Computed values

Al$_{3}$Sc (Pm$\bar{3}$m), random substitution of aluminum by gallium, 5.8 defects per 100 lattice sites, i.e. 8% of the Al sublattice; DFT-PBEsol; minimum interatomic distance r$_{min}$ for Ga-Ga pairs: 2.90 angstrom; smallest separation between any gallium atom and its nearest scandium neighbour: 2.84 angstrom; smallest separation between any gallium atom and its nearest aluminum neighbour: 2.86 angstrom; minimum interatomic distance r$_{min}$ for Sc-Sc pairs: 4.01 angstrom; smallest separation between any scandium atom and its nearest aluminum neighbour: 2.86 angstrom; minimum interatomic distance r$_{min}$ for Al-Al pairs: 2.85 angstrom